DFT results

Q: What does HSE06 give for tetragonal Co2 Cs1 O4 [I-4, tetragonal]?
A: The magnetic moment is 0.14 μB per atom.

Q: What does HSE06 give for tetragonal Hf1 Na6 O5 [I4mm, tetragonal]?
A: The magnetic moment is 0.00 μB per atom.

Q: What does r²SCAN+rVV10 give for rhombohedral Au3 Pt1 [R-3m, rhombohedral]?
A: The magnetic moment is 0.00 μB per atom.

Task: estimate the PBE result for monoclinic B1 Se2 Tl1 [C2/m, monoclinic].
Answer: magnetic moment 0.00 μB per atom

Q: What does r²SCAN give for monoclinic Al2 O7 Si2 [C2/m, monoclinic]?
A: The magnetic moment is 0.00 μB per atom.

Task: estimate the r²SCAN result for tetragonal Ag1 Fe1 K1 Te2 [I-4m2, tetragonal].
Answer: magnetic moment 0.00 μB per atom

Task: estimate the r²SCAN result for orthorhombic H4 Ni1 Sr2 [Pnma, orthorhombic].
Answer: magnetic moment 0.00 μB per atom

Q: What does r²SCAN give for monoclinic Ba3 Ga4 O9 [C2, monoclinic]?
A: The magnetic moment is 0.00 μB per atom.

Q: What does r²SCAN give for tetragonal La3 Ni8 [P-4m2, tetragonal]?
A: The magnetic moment is 0.00 μB per atom.

Task: estimate the PBEsol result for monoclinic Bi4 O5 Se1 [C2/m, monoclinic].
Answer: magnetic moment 0.00 μB per atom

Task: estimate the r²SCAN result for tetragonal H12 Mg3 Ni2 [P-4m2, tetragonal].
Answer: magnetic moment 0.00 μB per atom

Q: What does r²SCAN give for NaReSiO6 [P312]?
A: The magnetic moment is 0.00 μB per atom.

Task: estimate the r²SCAN result for trigonal Cr1 K1 Te2 [P-3m1, trigonal].
Answer: magnetic moment 0.00 μB per atom

Q: What does r²SCAN give for orthorhombic F2 Ni2 O3 Sr2 [Fmmm, orthorhombic]?
A: The magnetic moment is 0.00 μB per atom.

Q: What does r²SCAN give for tetragonal Bi1 Mg1 O6 Ta1 [P-421m, tetragonal]?
A: The magnetic moment is 0.00 μB per atom.

Task: estimate the r²SCAN+U result for monoclinic F6 Fe2 Ni1 [C2/m, monoclinic].
Answer: magnetic moment 0.00 μB per atom